Calculated properties

formula  functional  remark  transition-state energy relative to the adsorbed reactant [eV]
CH3N(C)CH3(a) → CH3N(C)CH2(a) + H(a) on the W(110) facet  r2SCAN+rVV10//rev-vdW-DF2  the same calculation in rev-vdW-DF2 missed its lab check  0.69